DFT results

With r2SCAN meta-GGA, we obtain for migration of the Os interstitial in trigonal Ta₂C (P3̄m1, No. 164) (remark: not checked against measurements; a lower, disordered structure isn't counted) a migration barrier within the (001) plane of 2.52 eV, a 3D migration barrier of 3.04 eV and a dissolution energy of Os at the rate-limiting saddle point (reference: bulk osmium) of 9.86 eV.

Calculations on the reaction Ni(CH3C(CH2)CH3)* → Ni* + CH3C(CH2)CH3* on Al-terminated NiAl(100) with harmonic transition-state theory on rev-vdW-DF2 (remark: this method missed its lab check on barriers; the barrier may be too low, as DFT didn't follow the whole path) yield a log10 of the forward rate constant in s⁻¹ at 200 °C of 4.6, a log10 of the forward rate constant in s⁻¹ at 300 °C of 6.0, a log10 of the forward rate constant in s⁻¹ at 400 °C of 6.9 and a log10 k_b (s⁻¹ per site, unit coverages) at 300 °C of 5.8.

With r2SCAN meta-GGA, we obtain for an In atom (bonded to 5 O; to 6 O without the defect; 3.83 Å from the defect) at an O vacancy holding one H (charge -1; as H on metal; the missing O was bonded to 1 In and 2 Ga; nearest metals Ga at 1.7 Å, In at 2.0 Å, Ga at 3.0 Å, Ga at 3.5 Å and Ga at 3.5 Å) in amorphous In-Ga oxide (In:Ga = 1:1) (remark: such values missed their lab check, which had only other elements; a learned potential made the glass; it may ionize in a larger cell; metals trap two of the electrons, and in HSE06 such forms are almost never as stable as charge +1; includes a lasting rearrangement of the glass) a ¹¹⁵In quadrupolar coupling constant C_Q of 344 MHz and a quadrupolar asymmetry of 0.55.

With rev-vdW-DF2, we obtain for an ordered monolayer of the sulfonic acid C6H6O3S (R-SO3H → RSO3* + ½ H2, R = phenyl) on (111) face of bare aluminum (2-molecule cell, 4.15 molecules/nm²) (remark: this kind of calculation missed its lab check) a film thickness from the topmost atom of the uncoated substrate to the topmost atom of the monolayer, ignoring hydrogen of 6.9 Å.